compound, symmetry, system, method, result
trigonal WAlN₂ (tungsten aluminum nitride), P3m1, "+2.4% biaxial strain in the (0001) plane, other dimensions held", r²SCAN, ⟨dNN⟩ 1.923 Å; smallest first-neighbour distance of aluminum 1.869 Å; longest Al bond length in the first coordination shell 1.898 Å
WReS₄ (tungsten rhenium sulfide), -, two-dimensional crystal, GGA-PBE, ⟨dNN⟩ 2.400 Å; z_max − z_min of the atomic positions 3.272 Å; a 3.154 Å; cell length b 5.545 Å; mean distance d_avg of the 6 nearest atoms from the W site 2.428 Å